First-principles data

BaSbSe2F (space group P-1)
functional: r2SCAN+rVV10
in-plane electron effective mass: 0.35 mₑ
conduction-band density-of-states effective mass: 1.1 mₑ
conduction-band effective DOS at room temperature: 2.7e+19 cm⁻³
energy difference between the first and second conduction bands: 0.32 eV
mh*: 3.1 mₑ
in-plane mh*: 2.2 mₑ

C4H6MnN6O3 (space group P21/c)
functional: r2SCAN+rVV10
in-plane electron effective mass: 3.2 mₑ
conduction-band density-of-states effective mass: 5.8 mₑ
conduction-band effective DOS at room temperature: 3.5e+20 cm⁻³
separation between the lowest conduction band and the next one of the same spin: 0.08 eV
mdh*: 21 mₑ
Nv at room temperature: 2.5e+21 cm⁻³

UGeTe4 (space group Cmc21)
functional: r2SCAN+rVV10
in-plane electron effective mass: 4.6 mₑ
conduction-band density-of-states effective mass: 8.1 mₑ
conduction-band effective DOS at room temperature: 5.7e+20 cm⁻³
separation between the lowest conduction band and the next one of the same spin: 0.00 eV
mh*: 4.3 mₑ
in-plane mh*: 2.9 mₑ

phosphorus(V) bromide (space group Pbcm)
functional: r2SCAN+rVV10
in-plane electron effective mass: 3.1 mₑ
conduction-band density-of-states effective mass: 1.5 mₑ
conduction-band effective DOS at room temperature: 4.7e+19 cm⁻³
energy difference between the first and second conduction bands: 0.00 eV
mh*: 3.0 mₑ
in-plane mh*: 3.0 mₑ

NpYBr6 (space group C2)
functional: r2SCAN+rVV10
in-plane electron effective mass: 19 mₑ
conduction-band density-of-states effective mass: 11 mₑ
conduction-band effective DOS at room temperature: 8.9e+20 cm⁻³
separation between the lowest conduction band and the next one of the same spin: 0.00 eV
energy offset to the CBM of the other spin channel: 0.55 eV
mh*: 20 mₑ

MnHfSe3 (space group Ama2)
functional: r2SCAN+rVV10
in-plane electron effective mass: 0.57 mₑ
conduction-band density-of-states effective mass: 2.0 mₑ
conduction-band effective DOS at room temperature: 7.3e+19 cm⁻³
separation between the lowest conduction band and the next one of the same spin: 0.19 eV
mh*: 1.4 mₑ
in-plane mh*: 1.6 mₑ

Ce2LaI6 (space group P-1)
functional: r2SCAN+rVV10
in-plane electron effective mass: 29 mₑ
conduction-band density-of-states effective mass: 10 mₑ
conduction-band effective DOS at room temperature: 8e+20 cm⁻³
separation between the lowest conduction band and the next one of the same spin: 0.01 eV
energy offset to the CBM of the other spin channel: 0.10 eV
mh*: 2.9 mₑ

MnCO7S (space group P21/m)
functional: r2SCAN+U+rVV10
in-plane electron effective mass: 0.64 mₑ
conduction-band density-of-states effective mass: 6.6 mₑ
conduction-band effective DOS at room temperature: 4.3e+20 cm⁻³
separation between the lowest conduction band and the next one of the same spin: 1.06 eV
mh*: 11 mₑ
in-plane mh*: 8.4 mₑ

TaTlOBr4 (space group C2)
functional: r2SCAN+rVV10
in-plane electron effective mass: 0.57 mₑ
conduction-band density-of-states effective mass: 2.6 mₑ
conduction-band effective DOS at room temperature: 1e+20 cm⁻³
energy difference between the first and second conduction bands: 2.31 eV
mh*: 0.67 mₑ
in-plane mh*: 0.53 mₑ

CuTl3O2 (space group Pnnm)
functional: r2SCAN+rVV10
in-plane electron effective mass: 0.28 mₑ
conduction-band density-of-states effective mass: 0.83 mₑ
conduction-band effective DOS at room temperature: 1.9e+19 cm⁻³
energy difference between the first and second conduction bands: 0.00 eV
mh*: 0.52 mₑ
in-plane mh*: 1.1 mₑ

AlSCl (space group Pca21)
functional: r2SCAN+rVV10
in-plane electron effective mass: 0.87 mₑ
conduction-band density-of-states effective mass: 2.1 mₑ
conduction-band effective DOS at room temperature: 7.5e+19 cm⁻³
energy difference between the first and second conduction bands: 0.00 eV
mh*: 3.8 mₑ
in-plane mh*: 3.2 mₑ

NH4Gd(C2O4)2·H2O (space group P2/c)
functional: r2SCAN+rVV10
in-plane electron effective mass: 2.2 mₑ
conduction-band density-of-states effective mass: 2.4 mₑ
conduction-band effective DOS at room temperature: 9.1e+19 cm⁻³
separation between the lowest conduction band and the next one of the same spin: 0.18 eV
energy offset to the CBM of the other spin channel: 0.02 eV
mh*: 4.9 mₑ

RePb2F8 (space group P-1)
functional: r2SCAN+rVV10
in-plane electron effective mass: 17 mₑ
conduction-band density-of-states effective mass: 13 mₑ
conduction-band effective DOS at room temperature: 1.2e+21 cm⁻³
separation between the lowest conduction band and the next one of the same spin: 0.00 eV
mh*: 15 mₑ
in-plane mh*: 14 mₑ

TmO2H2Br (space group P21/m)
functional: r2SCAN+rVV10
in-plane electron effective mass: 1.2 mₑ
conduction-band density-of-states effective mass: 1.2 mₑ
conduction-band effective DOS at room temperature: 3.1e+19 cm⁻³
energy difference between the first and second conduction bands: 0.54 eV
mh*: 1.8 mₑ
in-plane mh*: 1.4 mₑ

AgPdBr3 (space group P-1)
functional: r2SCAN+rVV10
in-plane electron effective mass: 4.0 mₑ
conduction-band density-of-states effective mass: 6.9 mₑ
conduction-band effective DOS at room temperature: 4.6e+20 cm⁻³
energy difference between the first and second conduction bands: 0.15 eV
mh*: 2.5 mₑ
in-plane mh*: 2.1 mₑ

aluminium monotelluride (space group Fmm2)
functional: r2SCAN+rVV10
in-plane electron effective mass: 0.35 mₑ
conduction-band density-of-states effective mass: 0.57 mₑ
conduction-band effective DOS at room temperature: 1.1e+19 cm⁻³
energy difference between the first and second conduction bands: 0.68 eV
mh*: 0.44 mₑ
in-plane mh*: 1.8 mₑ

PdRbH2F8 (space group P-1)
functional: r2SCAN meta-GGA
in-plane electron effective mass: 27 mₑ
conduction-band density-of-states effective mass: 9.0 mₑ
conduction-band effective DOS at room temperature: 6.8e+20 cm⁻³
separation between the lowest conduction band and the next one of the same spin: 2.45 eV
energy offset to the CBM of the other spin channel: 2.29 eV
mh*: 7.4 mₑ

CuAsO4 (space group C2/m)
functional: r2SCAN+rVV10
in-plane electron effective mass: 2.5 mₑ
conduction-band density-of-states effective mass: 5.9 mₑ
conduction-band effective DOS at room temperature: 3.6e+20 cm⁻³
energy difference between the first and second conduction bands: 4.45 eV
mh*: 3.1 mₑ
in-plane mh*: 2.8 mₑ

RbPaF6 (space group Cmme)
functional: r2SCAN+rVV10
in-plane electron effective mass: 5.7 mₑ
conduction-band density-of-states effective mass: 15 mₑ
conduction-band effective DOS at room temperature: 1.5e+21 cm⁻³
energy difference between the first and second conduction bands: 0.17 eV
mh*: 7.2 mₑ
in-plane mh*: 12 mₑ

heptascandium decachloride (space group C2/m)
functional: r2SCAN meta-GGA
in-plane electron effective mass: 11 mₑ
conduction-band density-of-states effective mass: 6.8 mₑ
conduction-band effective DOS at room temperature: 4.4e+20 cm⁻³
separation between the lowest conduction band and the next one of the same spin: 0.00 eV
energy offset to the CBM of the other spin channel: 0.02 eV
mh*: 5.8 mₑ

ScSe2 (space group P-1)
functional: r2SCAN+rVV10
in-plane electron effective mass: 0.74 mₑ
conduction-band density-of-states effective mass: 0.93 mₑ
conduction-band effective DOS at room temperature: 2.3e+19 cm⁻³
energy difference between the first and second conduction bands: 0.76 eV
mh*: 0.44 mₑ
in-plane mh*: 0.72 mₑ

BiBr2Cl (space group C2/m)
functional: r2SCAN+rVV10
in-plane electron effective mass: 0.59 mₑ
conduction-band density-of-states effective mass: 1.1 mₑ
conduction-band effective DOS at room temperature: 2.8e+19 cm⁻³
energy difference between the first and second conduction bands: 0.58 eV
mh*: 1.4 mₑ
in-plane mh*: 1.7 mₑ

chromium oxide bromide (space group Pmmn)
functional: r2SCAN+U+rVV10
in-plane electron effective mass: 1.3 mₑ
conduction-band density-of-states effective mass: 1.6 mₑ
conduction-band effective DOS at room temperature: 5.1e+19 cm⁻³
separation between the lowest conduction band and the next one of the same spin: 0.25 eV
energy offset to the CBM of the other spin channel: 1.17 eV
mh*: 1.1 mₑ

AlCl2F (space group Immm)
functional: r2SCAN+rVV10
in-plane electron effective mass: 0.68 mₑ
conduction-band density-of-states effective mass: 1.3 mₑ
conduction-band effective DOS at room temperature: 3.8e+19 cm⁻³
energy difference between the first and second conduction bands: 2.38 eV
mh*: 2.0 mₑ
in-plane mh*: 1.4 mₑ